| crystal | case | theory | remark | ΔE$_B$(Ga 1s, initial state) with respect to the pristine-film Ga average [eV] |
|---|---|---|---|---|
| amorphous phase of InGaZnO$_4$ (3 K/ps quench) | Ga atom (neighbours O at 1.87, 1.93, 1.98, 1.99 and 2.07 Å; nearest metal Ga at 2.90 Å), undefected host, quenched structure no. 4 | DFT-r2SCAN | not checked against measurements; a learned potential made the glass | 0.41 |